Computed values

Compound, System, Functional, Remark, Result
free-standing fluorite (Fm-3m) CeO2(100) slab with 6 cation layers, after adsorption of 1 HCl per 29 Å² on each of the two surfaces, one-shot HSE06 on r2SCAN+rVV10 orbitals and geometries, not checked against measurements, "surface energy (mean of both faces, relative to the crystal and free HCl at 0 K) 0.5 J/m2; energy relative to the bulk cubic (fluorite, Fm-3m) phase and free HCl at 0 K 154.5 meV per cation; energy change from the bare film (per HCl taken up, negative if favorable) -1.849 eV"
Si, substitutional nickel dopant, r²SCAN, -, "distance from the Ni atom to its nearest neighbour, Si (charge +1) 2.27 Å; displacement of the Ni atom from the lattice site (charge +1) 0.03 Å"